Simulation summary

Compound	Case	Method	Formation energy from the elements [eV atom⁻¹]
hcp gold	spin-unpolarized	r²SCAN+rVV10	0.0